Computed values

Within rev-vdW-DF2, a single N atom adsorbed on a suspended 2H-MoS2 monolayer (remark: the same atoms are lower as another defect; such values missed their lab check) is found to have a (+1/0) defect level above the top of the valence band of 0.33 eV, a (+1/0) defect level below the bottom of the conduction band of 1.40 eV, a vacuum-aligned ε(+1/0) of -5.83 eV, a (0/-1) defect level above the top of the valence band of 1.08 eV, a (0/-1) defect level below the bottom of the conduction band of 0.65 eV and a vacuum-aligned ε(0/-1) of -5.08 eV. Si-site Ga in hafnon (hafnium(IV) silicate) was studied in r2SCAN with HSE06 band edges + a polaron self-interaction correction (remark: a charge may not be stable; the host's gap may be too narrow; this method missed its lab check), where its (0/-1) defect level above the top of the valence band equals 1.20 eV and its (0/-1) defect level below the bottom of the conduction band equals 6.05 eV. Within dielectric-dependent range-separated hybrid r2SCAN, free-standing 2H-MoSe2 monolayer containing Ta_Mo beside V_Se (remark: depends on the cell's size; a charge is only barely stable; such values missed their lab check) is found to have a (+1/0) defect level above the top of the valence band of 0.00 eV, a (+1/0) defect level below the bottom of the conduction band of 2.43 eV and a vacuum-aligned ε(+1/0) of -5.98 eV. Within DFT-HSE06, Ta-site Hf in B-ditantalum pentoxide (C2/c) (remark: spin-orbit coupling matters here, and is left out; less sure for a partly filled d or f shell; the host's gap is unsure) is found to have a (+1/-1) defect level above the top of the valence band of 0.92 eV and a (+1/-1) defect level below the bottom of the conduction band of 3.84 eV.